When a sheet of ZrSnS2Se2 [Pmn21] (1 layer) is calculated with MS-B86bl, the ionization energy is 6.22 eV.
We ran LDA on Ga13CN [No. 160] (remark: doubtful: it includes the strain energy of another functional's geometry) and found that its formation energy is 0.14 eV/atom.
When a Mg-on-In substitution in B1 InP (1 in 16) is calculated with optB88-vdW, the density of states within about 0.4 eV of the Fermi level is 0.523 states/eV per atom.
We ran HSE12s on the YRu4P2(001) surface [No. 136] (5.6 Å film) (remark: doubtful: it includes the strain energy of another functional's geometry) and found that its surface energy is 2.41 J/m2.
When the PtNi2Cu3(0001) surface [No. 166] (12.5 Å film) is calculated with r2SCAN, the work function is 5.01 eV.
We ran HSE06 on a Ti-on-Hf substitution in BaB2HfO6 [No. 148] (1 in 4) and found that its calculated widest gap near the Fermi level is 4.717 eV and its calculated gap between filled and empty levels is 4.717 eV.
We ran PBEsol on the RhNi3(111) surface [No. 221] (8.2 Å film) and found that its net magnetic moment is 0.71 μB/atom.
When the Au5Sn4(110) surface [No. 87] (14.4 Å film) is calculated with WC, the work function is 4.38 eV.
We ran r2SCAN on the ZrIrAs(10-10) surface [No. 189] (22.7 Å film) and found that its density of states within about 0.2 eV of the Fermi level is 0.481 states/eV per atom.
When Ca2MoN3 [P-1] is calculated with MACE-MPA-0+D3(BJ) (machine-learned potential), the shear modulus (Hill average) is 29.02 GPa, the Young's modulus (Hill average) is 78.14 GPa, the Poisson's ratio (Hill average) is 0.346, the longitudinal speed of sound in a polycrystal is 5.435 km/s, the transverse speed of sound in a polycrystal is 2.634 km/s and the elastic Debye temperature is 361.9 K.
We ran r2SCAN on the MnGaGe(001) surface [No. 139] (11.5 Å film) (remark: doubtful) and found that its surface energy is 0.97 J/m2.
We ran SevenNet-l3i5 (machine-learned potential) on Sr2PbSnO [No. 123] and found that its volume is 27.1 Å³/atom.